First-principles data

1. gallium aluminum selenide GaAlSe₃ (space group R3c, no. 161): revM06 theoretical band gap 2.48 eV
2. CaCr2As2 (space group P-3m1): r²SCAN (remark: not the ground state) density of states within about 0.2 eV of the Fermi level 0.276 states/eV per atom, spin polarisation near the Fermi level 98.63 %, largest spin moment on one atom 3.726 μB